Calculated properties

Task: estimate the r2SCAN result for Ru2Rh2Pt [P-3m1].
Answer: first-neighbor distance r(Ru–Ru) 2.60 Å, closest Ru–Rh contact distance 2.63 Å and first-neighbor distance r(Pt–Pt) 2.71 Å

Q: What does r2SCAN+rVV10 give for Rb3TeSe2 [P-62m]?
A: The principal EFG component V_zz at the Te site is 85.2 ×10²¹ V/m², the tellurium electric field gradient (EFG) asymmetry parameter is 0.00, the principal EFG component V_zz at the Se site is 62.9 ×10²¹ V/m² and the selenium electric field gradient (EFG) asymmetry parameter is 0.00.

Q: What does r2SCAN give for TaMoPt2 [P4/mmm]?
A: The enthalpy of formation is -0.5 eV per atom.

Q: What does r2SCAN give for V5Mo2Al2 [P-1] (remark: metallic, and in good metals electrons carry most of the heat)?
A: The B/G ratio is 2.72, the longitudinal sound velocity is 6.11 km s⁻¹, the speed of sound (transverse waves) is 3.04 km s⁻¹, the average sound speed v_avg is 3.41 km s⁻¹, the Debye temperature θ_D is 419 K and the κ_min is 1.2 W/(m·K).

Task: estimate the r2SCAN+rVV10 result for La3BiTe6 [Cmc2_1].
Answer: formation energy relative to the convex hull 87 meV per atom, cohesive energy (E_coh) 4.42 eV per atom, mass density 6.23 g/cm^3 and formation energy with SOC -1.377 eV per atom

Task: estimate the r2SCAN+U shifted to the HSE06 gap result for BiNiNbO5 [P-1].
Answer: photon energy at which the direct absorption coefficient reaches 1 μm⁻¹ 4.51 eV, theoretical absorption onset relative to the band gap 0.17 eV, photon energy at which the direct absorption coefficient reaches 10 μm⁻¹ 4.83 eV, direct contribution to the absorption coefficient at 589 nm 0.00 per μm and ideal solar cell efficiency for a 0.5 μm thick absorber with direct absorption only 0.0 %

Q: What does r2SCAN give for Hf2TaRu5Si2 [P4/mbm]?
A: The resistivity–mean free path product along the worst axis is 377 ×10⁻¹⁶ Ω m².

Task: estimate the r2SCAN result for Y6C2AsS3 [C2/m].
Answer: interband part of Im ε(ω) at a photon energy of 3 eV 5.2 and interband part of Im ε(ω) at a photon energy of 5 eV 7.3

Q: What does r2SCAN+U give for RbMnScF6 [P312]?
A: The conduction-band effective mass is 0.69 m₀.

Task: estimate the r2SCAN result for Mg4In4Ga [I4/mmm].
Answer: unscreened Drude ħω_p 7.50 eV, lowest bare plasma energy over all polarisations 7.38 eV, lowest bulk plasmon energy 11.64 eV, −ε_1/ε_2 at 633 nm 2.2, α_s (opaque sample) 12 % and visible light transmittance of a 10 nm film 15 %

Task: estimate the r2SCAN+rVV10 result for C9H9Br3N2O3 [P-1].
Answer: conduction-band effective mass 6.80 m₀

Q: What does r2SCAN shifted to the HSE06 gap give for Na2TiS3 [C2/m]?
A: The index of refraction at 589 nm for light polarized perpendicular to the ab-plane is 2.84, the n_b(589 nm) is 3.37 and the refractive index along the a axis at 589 nm is 3.50.

Task: estimate the r2SCAN result for MgNiIn4 [I4/mcm].
Answer: Ni 3d partial density of states at the Fermi level per eV per Ni atom 0.39, In 5s partial density of states at the Fermi level per eV per In atom 0.092 and In 5p partial density of states at the Fermi level per eV per In atom 0.35

Q: What does r2SCAN+rVV10 give for C14H22O4 [P2_1]?
A: The electron effective mass along a is 0.88 m₀, the m_e* along b is 3.9 m₀ and the m_e* (⊥ ab) is 39 m₀.

Q: What does r2SCAN+U+rVV10 give for Rb3MnIn3Br8 [R-3m]?
A: The N_V (300 K) is 2.9e+20 cm⁻³, the ΔE to next VB (same spin) is 0.00 eV and the separation of the valence-band edges of the two spin channels is 0.01 eV.

Q: What does r2SCAN+U give for wolframite-type MnMoO4 [P2/c]?
A: The principal EFG component V_zz at the Mn site is 2.05 ×10²¹ V/m², the manganese electric field gradient (EFG) asymmetry parameter is 0.73, the Mn quadrupolar coupling magnitude is 16.4 MHz, the highest NQR transition frequency for Mn is 4.52 MHz, the principal EFG component V_zz at the Mo site is 8.58 ×10²¹ V/m² and the molybdenum electric field gradient (EFG) asymmetry parameter is 0.95.